Simulation summary

ClF3 adsorbed on an amorphous HfO2 surface carrying 6.7 F per nm², coverage 0.84 per nm², reacted: split into F2Cl (on Hf) and F (on Hf), 1 Cl-F bond opened / rev-vdW-DF2//r2SCAN+rVV10 (remark: not checked against measurements; one small patch, and a learned potential made the glass; the surface is metastable, as it has a lower form; other products may be lower) / reactive adsorption energy from the gas (negative if exothermic) -2.29 eV
a-InGaO (In:Ga = 2:1), O atom (of those within 4 Å) whose 1s level changes most at an O vacancy holding one H (charge -1; with two electrons trapped on metals) / HSE06 ΔSCF on r2SCAN geometries (remark: not checked against measurements; a learned potential made the glass; most sites may ionize in a larger cell; some sites aren't minima in HSE06; some sites include a lasting rearrangement of the glass; most sites are probably less stable than at charge +1) / scatter (1σ) of the core-level O 1s binding-energy shift (over 23 sites) 0.43 eV
diamond (carbon), S–Al defect pair (S_C–Al_C), charge 0, spin 1/2, about Cs symmetry, nucleus: C with 4 C at 1.48 to 1.55 Å, 2.64 Å from the atom with the most spin, mean of 2 alike / r2SCAN on HSE06 geometries / net spin on the atom (in its Voronoi cell) 0.023 electrons
reaction Rh(CH2CHCHCH2)(Cp)* → Rh(CH2CHCHCH)(Cp)* + H* on Rh(111) precovered with 1.9 (Cp) per nm², cell cross-section 1.57 nm^2 / harmonic transition-state theory on rev-vdW-DF2 (remark: this method missed its lab check on clean surfaces' barriers; may be too fast, as any rise to the separated fragments isn't counted) / log10 of the reaction probability per collision from the gas (300 °C, if the layer doesn't block it) 0.0
reconstructed amorphous InGaZnO4 with OH, then OH replaced by Cl at 5.2 per nm², recoil ejection of GaCl from the surface, kick along the outward normal to the group GaCl as a whole with ligands that it shared with its neighbours, which has 3 Ga-O and 1 Cl-In bonds to the surface and whose Ga lies 3.27 Å below the highest atom, 1.16 nm² cell at 0 K / HSE06 on r2SCAN geometries (remark: not checked against measurements; a learned potential made the glass) / frozen-atom removal energy (to take neutral GaCl far away with every atom frozen) 8.62 eV
monoanion [ScF3(OH)(H2O)2]⁻ in water solution, geometry: distorted octahedral, multiplicity: 1 / B3LYP-D4/C-PCM with no outer waters / shortest bond length from Sc to F 1.963 Å / longest bond length from Sc to F 1.993 Å / bond length from Sc to hydroxide 2.013 Å / shortest bond length from Sc to water 2.319 Å / longest bond length from Sc to water 2.341 Å
a-InGaO (In:Ga = 1:5), Ga atom (bonded to 4 O; to 5 O without the defect; 3.70 Å from the defect) at an O vacancy (charge 0; the missing O was bonded to 1 In and 2 Ga; nearest metals Ga at 1.3 Å, Ga at 1.4 Å, In at 2.6 Å, Ga at 3.3 Å and In at 3.7 Å) / LAK on r2SCAN geometries (remark: such values missed their lab check; a learned potential made the glass; the sign means little, as η is near 1) / quadrupole coupling C_Q of ⁷¹Ga -16.3 MHz
Lu2Au2In in P4/mbm, single-crystalline, (101) top surface, I ∥ [010], specularity parameter p = 0 at all surfaces / RPBE + a Boltzmann size-effect model (remark: not checked against measurements; its bulk resistivity comes from a calculation that missed its lab check; the phonons aren't converged; the lattice has imaginary phonons at 295 K in one or more functionals) / thin-film resistivity at 295 K (5 nm thick) 71.5 μΩ cm / thin-film resistivity at 295 K (10 nm thick) 63.1 μΩ cm / thin-film resistivity at 295 K (20 nm thick) 59.0 μΩ cm
ligand substitution [Y(H2PO4)(H2O)7]²⁺ + H2PO4⁻ ⇄ [Y(H2PO4)2(H2O)6]⁺ + H2O in aqueous medium, ligand, in any protonation state: phosphate / ωB97M-V/SMD//B3LYP-D4 with no outer waters (remark: this method missed its lab check; the method's mean absolute error on like measurements is 9.3 log units) / log10 of the binding constant at 25 °C 8.6 / standard Gibbs energy of reaction at 25 °C -49.0 kJ/mol
tetragonal SrTiO3 in I4/mcm, Cd on Ti's site, charge -1, spin 1/2, about C1 symmetry, nucleus: Sr with 11 O at 2.45 to 2.96 Å, 2.81 Å from the atom with the most spin / PBEsol on HSE06 geometries (remark: this charge is never the stable one; some of the distortion may be the host's own; the isotropic part lacks core polarization) / isotropic ⁸⁷Sr hyperfine coupling a 2.47 MHz / axial ⁸⁷Sr hyperfine coupling b (A∥ = a + 2b) -0.15 MHz
purple plague in Fm-3m, Sn diffusion by exchange with a vacancy, occupying the Al lattice site, associated with a missing Al atom / optB86b-vdW on r2SCAN geometries (remark: not checked against measurements) / solute-vacancy binding energy (positive if they attract) 0.36 eV
a bilayer of MoSSe (Se-Mo-S from the bottom) on MoSSe (S-Mo-Se from the bottom) in AbA AbA stacking, under a vertical pressure of 1 GPa, sites lettered from the bottom, anions in capitals / r2SCAN+rVV10 (remark: not checked against measurements) / energy (enthalpy) relative to AbA BcB stacking 95.64 meV per unit cell / interlayer spacing between the facing atomic planes 3.726 Å
RuSi in Pm-3m, Hf on Ru's site / r2SCAN / Bader charge of Hf 1.33 e / magnetic moment of Hf 0 μB / relaxation volume 9.9 Å³ / shortest Hf-Si distance 2.62 Å / shortest Hf-Ru distance 2.95 Å
Si3H8(a) → SiH3SiH2(a) + SiH3(a) on Si-terminated TaSi2(10-12) with 3.9 adsorbed N(CH3)2 per nm², cell cross-section 1.53 nm^2 / rev-vdW-DF2 (remark: this method missed its lab check on clean surfaces' barriers; an adsorbed state may be short-lived; it may split as it lands; the surface itself rearranges; the layer rearranges into a higher form than its reference, and a lower one may exist; only an estimate, as no saddle converged) / activation barrier from the adsorbed reactant 1.07 eV
surface reaction HCHO_ads → HCO_ads + H_ads on Ru(0001) with 2.9 × 10¹⁴ cm⁻² of preadsorbed PF3, cell cross-section 1.02 nm^2 / r2SCAN+rVV10//rev-vdW-DF2 (remark: the same calculation in rev-vdW-DF2 missed its lab check on clean surfaces' barriers; any barrier to entering the layer is left out) / energy of the transition state relative to the gas-phase reactant -1.50 eV
N_O near the a-Al2O3/a-InGaZn4O7 interface, distance to interface 1 = 6.4 Å, in a-InGaZn4O7, nearest neighbors 1 × Ga, 1 × In, 2 × Zn / r2SCAN (remark: one site in one model; a nearby site is lower; a lower state of another sort isn't counted; includes a wider rearrangement of the stack; not converged with the cell's size; the same calculation in HSE06 missed its lab check) / effective correlation energy U (charge +4) -0.58 eV
4H-silicon carbide, substitutional Mo on the Si site, 4H polytype, charge -1, spin 3/2, on the quasi-cubic site of Si, about Cs symmetry, nucleus: Mo with 4 C at 2.05 to 2.09 Å, part of the defect and with the most spin / DD-PBE0 on HSE06 geometries (remark: not checked against measurements) / quadrupole coupling eQVzz/h of ⁹⁵Mo 6.95 MHz
OH on bare t-W2N(001) (β-Mo2N structure type), adsorbed as the whole molecule, 0.68 per square nanometre / r2SCAN+rVV10 (remark: this method missed its lab check; the clean slab may have lower forms; the surface is metastable, as it has a lower form; a bond of the surface opens) / adsorption energy (negative if bound) -4.30 eV
substitution of NO3⁻ for H2O in aqueous [Ti(H2O)6]³⁺ to form [Ti(NO3)(H2O)5]²⁺, ligand, in any protonation state: nitrate / r2SCAN-D4/SMD//B3LYP-D4 with 12 explicit outer waters (remark: the same calculation in ωB97M-V/SMD missed its lab check; the method's mean absolute error on like measurements is 2.9 log units) / log10 of the binding constant at 25 °C 3.1
an O vacancy near the interface of SiO2 on Si0.75Ge0.25(001) strained to Si, 2.0 Å into the amorphous SiO2 from interface 1, total charge 0, reaction: Si-Si + NH3 → Si-NH2 + H-Si / r2SCAN (remark: one path at one site in one model; an end point may not be fully relaxed; may include a change elsewhere in the stack; more than one step, with one saddle converged; not checked against measurements) / energy of the transition state relative to the neutral site alone and NH3 in the gas 0.86 eV
amorphous In-Ga-Zn-O (In:Ga:Zn = 1:2:1), Ga atom (bonded to 4 O; 3.00 Å from the defect) at an O vacancy holding one H (charge -1; as H on metal; the missing O was bonded to 1 In, 1 Ga and 1 Zn; nearest metals Zn at 1.7 Å, Ga at 1.9 Å, In at 2.6 Å, Ga at 3.0 Å and Ga at 3.4 Å) / HSE06 on r2SCAN geometries (remark: such values missed their lab check; a learned potential made the glass; it may ionize in a larger cell; metals trap two of the electrons, and in HSE06 such forms are almost never as stable as charge +1) / quadrupole coupling C_Q of ⁷¹Ga -20.0 MHz
a-InZnO (In:Zn = 1:3), In atom (bonded to 5 O; 3.82 Å from the defect) at an O vacancy (charge +2; the missing O was bonded to 3 In and 1 Zn; nearest metals In at 2.0 Å, Zn at 2.3 Å, In at 2.4 Å, In at 2.7 Å and In at 3.5 Å) / HSE06 on r2SCAN geometries (remark: such values missed their lab check, which had only other elements; a learned potential made the glass; includes a lasting rearrangement of the glass) / quadrupole coupling C_Q of ¹¹⁵In 301 MHz
adsorbate-free Ir(111), Si atom (bonded to 2 Cl, and to 3 Ir of the surface) of intact adsorbed SiCl2, adsorbed at a surface density of 0.98 × 10¹⁴ per cm² / RPBE ΔSCF on r2SCAN+rVV10 geometries (remark: not checked against measurements; at best metastable, as a reacted form is lower) / core-level Si 2p3/2 binding-energy shift (relative to Si bonded to 2 Cl in gaseous SiCl2, after adding the adsorbate-free surface's work function) -3.28 eV
wurtzite AlN in P63mc, C on N's site next to Ga on Al's site, charge 0, spin 1/2, about C1 symmetry, nucleus: Ga with 1 C at 1.93 Å and 3 N at 1.95 to 1.96 Å, part of the defect, 1.93 Å from the atom with the most spin / r2SCAN on HSE06 geometries (remark: the isotropic part lacks core polarization; in a test radical the isotropic part was over 25% off the all-electron value) / isotropic ⁶⁹Ga hyperfine coupling a -102 MHz / axial ⁶⁹Ga hyperfine coupling b (A∥ = a + 2b) 2.43 MHz